Computed values

Crystal, Case, Theory, Remark, Result
a-InGaZnO₄ model prepared by cooling at 270 K/ps, "In atom (bonded to 5 O; 3.08 Å from the defect) at interstitial H (charge +1; as a hydroxyl; nearest metals Zn at 2.5 Å, Ga at 2.6 Å, In at 2.6 Å, Zn at 2.9 Å and In at 3.1 Å)", LAK on r2SCAN geometries, "such values missed their lab check, which had only other elements; a learned potential made the glass", ¹¹⁵In quadrupolar coupling constant C_Q 251 MHz
a-In–Ga–Zn–O with cation ratio In:Ga:Zn = 4:1:1, "In atom (bonded to 5 O at 2.06 to 2.25 Å), defect-free, quenched sample 2", HSE06 on r2SCAN geometries, "such values missed their lab check, which had only other elements; a learned potential made the glass", ¹¹⁵In quadrupolar coupling constant C_Q -88 MHz
a-In₂O₃, "In atom (bonded to 5 O and 1 H; to 6 O without the defect; 1.86 Å from the defect) at interstitial H (charge -1; as H on metal; nearest metals In at 1.8 Å, In at 1.9 Å, In at 3.2 Å, In at 3.3 Å and In at 3.4 Å)", r2SCAN meta-GGA, "such values missed their lab check, which had only other elements; a learned potential made the glass; usually not the lowest form at this charge; includes a lasting rearrangement of the glass", ¹¹⁵In quadrupolar coupling constant C_Q 223 MHz; EFG asymmetry parameter η 0.31